Computed values

r²SCAN gives W2NaRb3O8 [P-3m1] a lattice constant a of 6.148 Å and a lattice constant c of 7.903 Å. SOGGA gives Cu6TiGeSe8 [I-4m2] a density of states within about 0.4 eV of the Fermi level of 0.534 states/eV per atom.